Calculations on a free-standing 1.08 nm diameter [100] nanowire of CoSi [#198] (38 atoms per unit cell, composition Co19Si19) with PBEsol on rescaled r2SCAN geometries (remark: this method missed its lab check on elements' work functions) yield a WF of 4.72 eV.

With rev-vdW-DF2, we obtain for atomic N adlayer on Si-terminated C54-TiSi2(111) (surface cell area 1.36 nm²) (remark: the surface itself rearranges) an eΦ at an adsorbate coverage of 17.6 per nm² of 5.47 eV, a mean Bader charge per adsorbate at 17.6 per nm² of -1.99 e, an eΦ at an adsorbate coverage of 20.6 per nm² of 5.51 eV and a mean Bader charge per adsorbate at 20.6 per nm² of -2.03 e.